Calculated properties

transition-state theory on rev-vdW-DF2//r²SCAN+rVV10 (no better than guessing on published processes) run on bare Co(0001) vs. a-SiO₂ (4.1 OH/nm²), initial uptake of HfI4 with no inhibitor, at 10 Pa precursor (remark: this method missed its lab check on sticking probabilities; first steps on ideal surfaces, not a film's selectivity; one patch of a glass that a learned potential made; the reference surface relaxed to a lower form; the slab has a lower form; this approach missed its lab check on selectivity; uptake on Co(0001) may be too high) finished: orders of magnitude by which uptake on Co(0001) is faster than on SiO₂ at 150 °C = 0.0, orders of magnitude by which uptake on Co(0001) is faster than on SiO₂ at 250 °C = 0.0, orders of magnitude by which uptake on Co(0001) is faster than on SiO₂ at 350 °C = 0.2